{"compound": "ScMgAu", "space_group": "Pnma", "method": "r²SCAN", "N(EF) [per eV per atom]": 0.48}